First-principles data

Crystal  Space group  Theory  ρ(300 K) [μΩ cm]
Ba3La  P-6m2  DFT (PBEsol)  87.9
NbWCN  Pmn21  DFT (PBEsol)  17.8